Simulation summary

1. bcc Mo(110) / one sheet of graphene / hcp Ru(0001) junction, layers listed bottom up, coincidence at 17:24:18 surface cells, strain ≤ 2.6%, successive twists 5° then 29° between close-packed directions, zigzag direction for the 2D sheet: r²SCAN+rVV10 (remark: an idealized interface; a layer is distorted or partly rebuilt) interlayer spacing (between the graphene and the upper Ru) 2.72 Å, shortest C-Ru distance (between the graphene and the upper Ru) 2.16 Å
2. Janus WSSe (Se-W-S from bottom to top) on monolayer MoSe₂ with AbA CaC stacking, sites labeled bottom to top, uppercase for anions and lowercase for cations, strained to the same lattice parameter: rev-vdW-DF2 (remark: not checked against measurements; sensitive to the choice of valence shells) energy difference ΔE with respect to the AbA BcB stacking order -1.61 meV per unit cell, perpendicular distance between facing atomic planes of neighbouring layers 3.194 Å